DFT results

crystal; space group; functional; TaAs2–TaSb2 mixing energy (C2/m endmembers as reference) [meV/atom]
Ta2Sb3As; P1; PET-MAD-S 1.6 (machine-learned potential); 3.459